Al5As4Sb (Imm2)
functional: PBEsol
hole effective mass mh* harmonically averaged over directions: 0.336 m_e
G_VRH: 36.97 GPa
Hill-averaged Young's modulus: 93.80 GPa
νH: 0.269
empirical-model Hv: 5.582 GPa

CdTiSeO6 (P312)
functional: r2SCAN
formation enthalpy: -1.67 eV atom⁻¹

Mg₂Hg₂SeTe₃ (P4̄m2)
functional: PET-OMat-S (machine-learned potential)
bulk modulus K: 35 GPa

Zr-Pt-Zn compound Zr₆PtZn (Pm3̄)
functional: PBEsol
lowest zone-centre optic mode frequency (negative when imaginary): 94.89 cm^-1